We ran DFT (r2SCAN) on Y3Fe6CoNi2 [R-3m, no. 166] and found that its d ln M/d ln V is 0.83 and its B is 110 GPa.

When skutterudite cobalt triarsenide [Im-3, no. 204] is calculated with DFT (r2SCAN), the density of states effective mass for electrons is 3.5 mₑ, the Nc at room temperature is 1.6e+20 cm^-3, the energy separation between the two lowest conduction bands is 0.00 eV, the hole effective mass is 0.080 mₑ, the m*_DOS,h is 0.064 mₑ and the valence-band effective DOS at room temperature is 4.1e+17 cm^-3.

We ran DFT (r2SCAN) on NaMgCuH4 [P21/m, no. 11] and found that its electric field gradient (EFG) Vzz at sodium nuclei is 0.48 ×10²¹ V/m², its EFG asymmetry parameter η at the Na site is 0.66, its Na quadrupolar coupling magnitude is 1.19 MHz, its highest pure quadrupole resonance frequency of sodium is 0.639 MHz, its electric field gradient (EFG) Vzz at magnesium nuclei is -1.12 ×10²¹ V/m² and its EFG asymmetry parameter η at the Mg site is 0.68.

When VNiRuGa [F-43m, no. 216] is calculated with DFT (r2SCAN), the real dielectric function ε1(633 nm) is 15 and the imaginary part of the relative permittivity at 633 nm is 24.